DFT results

formula, symmetry, theory, calculated band gap [eV]
NaMgAlO3, C2/m, HSE, 6.5